HfTiGa2As2 (100) [C2], 4.4 Å film; MACE-MPA-0 (machine-learned potential); E_surf 0.72 J m-2
Ru2Pt [Immm], (001) surface, 16.5 Å film; PBE; calculated E_gap 0.00 eV